Simulation summary

crystal  symmetry  system  functional  remark  result
a-InGaZnO4 surface at a coverage of 6.9 OH/nm²  -  band of the Ga-O stretch of OH bonded to Ga (the lower in wavenumber of 2 such; one mode per cell) at the reacting site before the step O-GaMe2* + H2O → O-GaMe(OH)* + CH4 (earlier: GaMe3 binds at O-H and loses Me as CH4), simulation cell of 1.2 nm²  GGA-PBEsol  such values missed their lab check in r2SCAN+rVV10; one small patch, and a learned potential made the glass; noisy force constants  wave number (harmonic) 606 cm⁻¹
reaction Ru(cymene)(chd)* → Ru(chd)* + cymene* on Ru(10-15) precovered with 11.8 H per nm²  -  1.69 nm² cell, chd: 1,3-cyclohexadiene, cymene: p-cymene  harmonic transition-state theory on rev-vdW-DF2  this method missed its lab check on clean surfaces' barriers; an adsorbate's ring lies on the surface, and has nearly left its metal; an adsorbed state may be short-lived; it may split as it lands; the barrier may be far too high, as the path may not begin at the reactant's lowest pose; the barrier may be far too high, as the top wasn't joined to the reactant; no saddle, as the path falls straight to the products; may be too fast, as any rise to the separated fragments isn't counted  log10 k_f(200 °C) in s⁻¹ 7.6; log10 k_f(300 °C) in s⁻¹ 8.5; log10 k_f(400 °C) in s⁻¹ 9.2
pristine Ir(111)  -  C atom (bonded to 2 H, N and C; one of 4 alike) of intact adsorbed Hf(NEtMe)4, surface concentration Γ = 0.63 nm⁻²  r²SCAN+rVV10  -  minimum C–H bond length 1.09 angstrom; maximum C–H bond length 1.10 angstrom; d(C–N) 1.46 angstrom; bond distance R(C–C) 1.53 angstrom; vertical distance above the highest heavy atom of the adsorbate-free surface 5.2 angstrom
the reaction HI* → H* + I* on Rh(111) precovered with 3.0 PF3 per nm²  -  1.01 nm² cell  harmonic transition-state theory on r²SCAN+rVV10//rev-vdW-DF2  the same calculation in rev-vdW-DF2 missed its lab check on clean surfaces' barriers; any barrier to entering the layer is left out; the saddle is mainly another motion than the bond's breaking; the slab's lower magnetic state isn't used  log₁₀ of the reaction probability per gas-surface collision at 300 °C, without blocking by the layer 0.0
non-crystalline In–Ga–Zn oxide with [In]:[Ga]:[Zn] = 1:3:2  -  Ga atom (bonded to 4 O; 3.71 Å from the defect) at interstitial H (charge +1; as a hydroxyl; nearest metals Ga at 2.4 Å, Zn at 2.6 Å, In at 3.0 Å, Ga at 3.1 Å and Zn at 3.3 Å)  r²SCAN  not checked against measurements; a learned potential made the glass; without the cell's charged background, about 0.2 eV higher per unit of positive charge; with the core hole its sign may differ  Ga 1s binding energy shift in the initial-state approximation, relative to the Ga mean in the pristine film 0.04 eV; Ga 1s binding energy shift without final-state effects, relative to the same atom in the absence of the defect 0.04 eV
amorphous In-Ga-Zn oxide (In:Ga:Zn = 1:1:2)  -  O atom (of a hydroxyl; neighbours Zn at 1.90 Å (which has 4 O), Zn at 2.06 Å (4 O), In at 2.32 Å (6 O); H at 1.008 Å; 1.01 Å from the defect) at interstitial H (charge +1; as a hydroxyl; nearest metals Zn at 2.4 Å, Zn at 2.6 Å, Zn at 2.8 Å, Ga at 2.9 Å and In at 3.0 Å)  r²SCAN  such values missed their lab check; a learned potential made the glass; includes a lasting rearrangement of the glass  ¹⁷O quadrupole coupling C_Q (eQV_zz/h) -3.83 MHz; EFG tensor asymmetry 0.19
a-HfO2 with OH coverage of 6.7 nm⁻²  -  N atom (bonded to 2 H and C, and to Hf of the surface) of intact adsorbed MeNH2, surface concentration Γ = 0.84 nm⁻²  r²SCAN+rVV10  one small patch, and a learned potential made the glass  d(N–H) 1.02 angstrom; d(N–C) 1.47 angstrom; bond length between adsorbate N and surface Hf 2.42 angstrom; vertical distance above the highest heavy atom of the adsorbate-free surface -1.3 angstrom
Sb substituting for Si at the coincidence interface of C54 TiSi2(001) with two sheets of graphene  -  one solute atom per 0.59 nm², matched at 1:4 surface cells, rotated by 0.1°, graphene strained by -2.8% and -3.4%, with a the shortest axis and c the longest  rev-vdW-DF2  the same calculation in r2SCAN missed its lab check; an idealized interface, with no sites tried inside the graphene; the fracture surfaces are metastable  change in work of separation per solute atom (Rice-Wang model, solute left on the graphene surface, negative for embrittlement) 3.97 eV
ordered Hf0.5Zr0.5O2  Pc  substitutional Si impurity at the Hf site complexed with a substitutional La impurity at the Hf site, polar orthorhombic phase, Hf and Zr in alternate (001) planes, charge 0, spin 1/2, about C1 symmetry, nucleus: O with 1 O at 2.09 Å, 1 Hf at 2.14 Å and 2 Zr at 2.17 to 2.26 Å, with the most spin  PBEsol on HSE06 geometries  a lower, rearranged state exists  ¹⁷O hyperfine coupling (A_xx + A_yy + A_zz)/3 -48.8 MHz; ¹⁷O anisotropic hfi parameter (A∥ − a)/2 -80.4 MHz; ¹⁷O C_Q -7.92 MHz; Voronoi spin population of the atom 0.517 electrons
α-Al2O3  -  substitutional Hf impurity at the Al site complexed with a substitutional F impurity at the O site, charge -1, spin 1/2, about C1 symmetry, nucleus: O with 3 Al at 1.82 to 1.99 Å and 1 Hf at 2.12 Å, 2.12 Å from the atom with the most spin  DD-PBE0 on HSE06 geometries  -  ¹⁷O hyperfine coupling (A_xx + A_yy + A_zz)/3 -11.5 MHz; ¹⁷O anisotropic hfi parameter (A∥ − a)/2 -6.61 MHz; ¹⁷O C_Q 2.81 MHz; Voronoi spin population of the atom 0.054 electrons
the reaction NO* → N* + O* on Hf/N-terminated HfN(100)  -  -  harmonic transition-state theory on rev-vdW-DF2  this method missed its lab check on barriers; the path may rise further; only an estimate, as no saddle converged  log10 k_f(200 °C) in s⁻¹ 10.0; log10 k_f(300 °C) in s⁻¹ 10.5; log10 k_f(400 °C) in s⁻¹ 10.8; base-10 logarithm of the per-site reverse rate constant in s⁻¹ at 300 °C and unit coverages -0.3
intermediate of the gas-phase ligand exchange TaI5 + Al(N(CH3)2)3 → Ta(N(CH3)2)I4 + Al(N(CH3)2)2I  -  singlet state, old and new bonds both present  ωB97X-D3(BJ)  -  Al-I internuclear distance for the bond formed in going from reactants to products 2.61 angstrom; Mayer bond index of the Al-I bond that the reaction creates 0.62
CH2OH_ad → CH2_ad + OH_ad on ZrSi2(021) (Si-term., c < a < b)  -  -  rev-vdW-DF2  -  C-O bond length in the transition state (breaking bond) 2.13 angstrom; magnitude of the imaginary frequency at the transition state in the rigid-slab approximation 291 cm⁻¹; Bader charge on the adsorbate in the transition state (net) -1.15 e; change in forward activation energy on including zero-point energy -0.12 eV
a-SiO2 with F (reconstructed)  -  one impact of a neutral 5 eV O atom, perpendicular incidence, target point 0.1 Å from the highest Si, line 0.89 Å from F lying 0.8 Å above the top and 0.10 Å from Si lying 0.4 Å below the top, substrate at 0 K  r²SCAN molecular dynamics  the total energy wasn't well conserved; one trajectory, not a mean; a learned potential made the glass  final E_k(remaining atoms) at t = 233 fs 2.39 eV; potential energy change at the end of the simulation (233 fs) 2.02 eV; cumulative energy removed by heat-bath damping at the end of the run (t = 233 fs) 0.53 eV
initially clean Si(100)-p(2×2) buckled-dimer surface with Cl at a coverage of 10.2 × 10¹⁴ cm⁻²  -  one impact of a neutral 50 eV Ar atom, 0° incidence, aimed 0.1 Å from the midpoint of the widest opening between the uppermost atoms, line of flight 0.29 Å from a Cl atom lying 1.1 Å beneath the top and 0.60 Å from a Si atom lying 3.0 Å beneath the top, T_slab = 0 K  r²SCAN molecular dynamics  the slab is thin for this impact; one trajectory, not a mean  final E_k(remaining atoms) at t = 530 fs 6.91 eV; potential energy change at the end of the simulation (530 fs) 17.45 eV; cumulative energy removed by heat-bath damping at the end of the run (t = 530 fs) 24.91 eV
Ta3N5 (amorphous)  -  reaction Ta-N + CH3OH → Ta-OCH3 + H-N of one molecule with one Ta-N bond, one reaction site selected for a low transition state, bond length 2.11 Å, 6 N on the attacked Ta, 4 Ta on the leaving N, angles to that bond at N of 95°, 119° and 148°  PBE0-D3(BJ) on r²SCAN+rVV10 geometries  the same calculation in r2SCAN+rVV10 missed its lab check on reaction energies; a learned potential made the glass; other bonds change too; the search is unsure in glasses with a metal; the attacked bond doesn't fully break  reaction energy ΔE referenced to the isolated molecule and the bare glass, negative if favorable 0.10 eV
the gas-phase ligand exchange Hf(N(CH3)2)3Cp + Al(CH3)3 → Hf(N(CH3)2)2(CH3)Cp + Al(N(CH3)2)(CH3)2  -  -  PW6B95-D3(BJ)//ωB97X-D3(BJ)  not checked against measurements; the saddle lies below the separated products; part of the path wasn't followed, so the barrier may be higher  relative enthalpy ΔH of the singlet TS at 298 K (separated reactants as zero) -28.2 kJ mol⁻¹
TiSi2  Cmcm  C49-type, a < c < b, tensile loading in the [001] direction, all other stress components zero  r²SCAN  past the first instability in r2SCAN  min. Si-Si distance at max. stress (neighbors defined at zero strain) 2.57 angstrom; longest Si–Si bond length at peak stress (bonds as defined in the unstrained crystal) 2.71 angstrom; min. Ti-Si distance at max. stress (neighbors defined at zero strain) 2.63 angstrom; largest separation of initially neighbouring titanium and silicon atoms at the highest stress reached 2.85 angstrom
adatom of hydrogen on the NiAl(100) surface terminated by aluminum atoms  -  lowest-energy site at a coverage of 1.5 H/nm²  RPBE on rescaled rev-vdW-DF2 geometries  the same calculation in rev-vdW-DF2 missed its lab check on pure metals; the clean slab may be magnetic  H binding energy on the surface relative to half a gas-phase H2 molecule (negative if exothermic) -0.45 eV
amorphous indium zinc oxide with an atomic In:Zn ratio of 1:2  -  O atom (bonded to 1 In and 3 Zn; 3.40 Å from the defect) at an O vacancy holding two H (charge 0; as two H on metals; the missing O was bonded to 2 In and 1 Zn; nearest metals Zn at 1.8 Å, In at 1.9 Å, In at 2.4 Å, In at 3.1 Å and Zn at 3.6 Å)  HSE06 on r²SCAN geometries  such values missed their lab check; a learned potential made the glass  ¹⁷O quadrupole coupling C_Q (eQV_zz/h) -3.80 MHz
MoCl5 adsorbed on bare rutile TiO2(110)  -  coverage 0.87 per nm², intact  RPBE-D3//r²SCAN+rVV10  not checked against measurements; depends on the slab's thickness; at best metastable, as a reacted form is lower in r2SCAN+rVV10  adsorption energy, defined as E(adsorbate/surface) − E(surface) − E(free adsorbate) -0.85 eV
bilayer of GaSe-type In2SSe (Se-In-In-S from the bottom) on GaSe-type In2SSe (S-In-In-Se from the bottom) midway between AbbA BaaB and AbbA CbbC stacking  -  stacking order: bottom → top, anions: uppercase  optB86b-vdW  not checked against measurements; sensitive to the choice of valence shells  relative stacking energy (reference: AbbA BaaB) 15.83 meV per unit cell; vertical separation between the closest atomic planes of neighboring layers 3.174 angstrom
non-crystalline In–Ga–Zn oxide with [In]:[Ga]:[Zn] = 1:3:6  -  O atom (bonded to 1 In, 1 Ga and 1 Zn at 1.83 to 2.17 Å), pristine structure from quench run 6  r²SCAN with semicore states  such values missed their lab check; a learned potential made the glass  ¹⁷O quadrupole coupling C_Q (eQV_zz/h) 4.77 MHz
gaseous Zr(C17H29)(C7H7) (C17H29 has SMILES CC(C)(C)c1cc(C(C)(C)C)[c-](C(C)(C)C)c1, C7H7 has SMILES C1=CC=C[CH-]C=C1)  -  from the crystal structure (P21/c, Z = 4, primitive cell)  rev-vdW-DF2  -  permanent dipole moment 2.65 D; mean Zr-C bond length 2.422 angstrom